{"compound": "clean (111) surface of iridium", "system": "surface Ir atom (bonded to 9 Ir, and to 2 C of the adsorbate; 0.1 Å above the adsorbate-free surface's top heavy atom) beside intact adsorbed RuCp2, coverage 0.98 per nm²", "method": "PBEsol ΔSCF on r²SCAN+rVV10 geometries", "remark": "its lab check passed, but had no case like this; partly dissociated, with a bond stretched by over 18%; at best metastable, as a reacted form is lower", "core-level Ir 4f7/2 binding energy (from the Fermi level, calibrated to one measured line) [eV]": 60.65, "core-level Ir 4f7/2 binding-energy shift (relative to the substrate's own line) [eV]": -0.16}